Computed values

hydrogen-terminated Si(001) 2×1 surface, band of the twist of BH2 bonded to two Ge (one mode per cell) at the reacting site after the step BH3(g) + H* → BH2* + H2(g) (at a surface Ge atom next to Ge), 2.4 nm² cell by rev-vdW-DF2 (remark: the product may have lower forms) => harmonic vibrational frequency 655 cm⁻¹
alpha-cristobalite SiO2 (101) surface carrying 4.9 × 10¹⁴ single silanols/cm², band of the O-H stretch of OH bonded to Si (2 modes per cell) at the reacting site before the step Mo(CO)6 → Mo(CO)5* + CO, 1.6 nm² cell by rev-vdW-DF2 (remark: such values missed their lab check in r2SCAN+rVV10) => intensity-weighted centroid of the harmonic frequencies 3621 cm⁻¹